| Crystal | Case | Functional | Ir-Ir bond length (min) [Å] | Longest Ir-Ir bond distance [Å] | Interatomic distance of the Ir-O bond (substrate to adsorbate) [Å] |
|---|---|---|---|---|---|
| Ir(111) (clean surface) | surface Ir atom (bonded to 9 Ir, and to O of the adsorbate; level with the adsorbate-free surface's top heavy atom; one of 2 alike) beside intact adsorbed acetylacetone (enol), adsorbate coverage of 0.98 per nm² | r²SCAN+rVV10 | 2.66 | 2.77 | 2.36 |